Computed values

Within r²SCAN, Hf2CN [P4/mmm] is found to have a density of states within about 0.4 eV of the Fermi level of 0.211 states/eV per atom.